DFT results

Compound; Case; Method; Result
gaseous Fe(CO)4(NH3); name: amminetetracarbonyliron; ωB97X-D3(BJ); zero-point energy 1.999 eV
gaseous AlH(OH)2; name: hydridodihydroxoaluminium; ωB97X-D3(BJ); "zero-point energy 0.934 eV; lowest harmonic wavenumber 238 cm-1; highest harmonic wavenumber 3969 cm-1"
gaseous VMe2⁻; quintet, anion of: dimethylvanadium; ωB97X-D3(BJ); zero-point energy 1.794 eV
gaseous SiMe2; name: dimethylsilicon; ωB97X-D3(BJ); zero-point energy 1.948 eV
gaseous AlCl(NH2)⁺; singlet, cation of: amidochloroaluminium; ωB97X-D3(BJ); "zero-point energy 0.734 eV; lowest harmonic wavenumber 150 cm-1; highest harmonic wavenumber 3656 cm-1"
gaseous BCl2(NMe3); name: dichloro(trimethylamine)boron; ωB97X-D3(BJ); zero-point energy 3.574 eV
gaseous TaCl4(dmae); name: tetrachloro(2-dimethylaminoethoxo)tantalum; ωB97X-D3(BJ); zero-point energy 4.185 eV
gaseous Mg(OH)(OiPr); name: hydroxo(isopropoxo)magnesium; ωB97X-D3(BJ); zero-point energy 3.009 eV